DFT results

AgSbO3(201) (Pmma, No. 51); r2SCAN; surface energy γ 1.08 J/m²
Co5Fe6Si (Imm2, No. 44); r2SCAN; average volume per atom 11.3 A^3/atom